Calculated properties

Within hybrid DFT (HSE06), Sc on Ga's site next to interstitial N in wurtzite GaN [P63mc] (charge 0, spin 1/2, about C1 symmetry, nucleus: Ga with 4 N at 1.93 to 1.96 Å, 4.48 Å from the atom with the most spin) (remark: the isotropic part lacks core polarization) is found to have a principal value of A(⁶⁹Ga) closest to zero of 7.45 MHz, a middle principal value of A(⁶⁹Ga) by magnitude of 7.59 MHz and a gallium-69 hyperfine parameter along the principal axis of strongest coupling of 12.1 MHz.
A pair made of S on the O site and N on the O site (S_O–N_O) in β-Ga2O3 (charge 0, spin 1/2, on the O site with 3 Ga at a mean 1.91 Å and the O site with 3 Ga at a mean 1.87 Å, about C1 symmetry, nucleus: Ga with 1 N at 1.94 Å and 5 O at 1.95 to 2.14 Å, 1.94 Å from the atom with the most spin) was studied in hybrid DFT (HSE06) (remark: this charge is never the stable one; the isotropic part lacks core polarization), where its principal value of A(⁶⁹Ga) closest to zero equals -108 MHz, its middle principal value of A(⁶⁹Ga) by magnitude equals -113 MHz and its gallium-69 hyperfine parameter along the principal axis of strongest coupling equals -115 MHz.